Computed values

At the r²SCAN level, orthorhombic AgCo2Cu2La (Cmmm) shows a V/N of 16.2 A^3/atom.
According to r²SCAN, tetragonal Ag6BaV (P4/nmm) has a theoretical density of 8.00 g/cm^3, a formation energy ΔEcp relative to the most competing phases of 198 meV per atom, a cohesive energy Ec of 2.92 eV/atom and an electronic density of states at the Fermi level N(EF) of 0.46 per eV per atom.